{"compound": "amorphous InGaZnO4 (cooled at 270 K/ps)", "system": "In atom (neighbours O at 2.04, 2.09, 2.12 and 2.20 Å; nearest metal Ga at 3.26 Å; 2.16 Å from the defect) with the most spin in its sphere at an O vacancy (charge +1; the missing O was bonded to 2 In and 2 Zn; nearest metals Zn at 1.9 Å, In at 2.2 Å, In at 2.3 Å, Zn at 2.5 Å and Zn at 3.2 Å)", "method": "HSE06 on r²SCAN geometries", "remark": "a learned potential made the glass; this form is never the stable one in HSE06", "net s spin on the atom (in its PAW sphere) [electrons]": 0.059, "net p spin on the atom (in its PAW sphere) [electrons]": 0.030, "net d spin on the atom (in its PAW sphere) [electrons]": 0.008}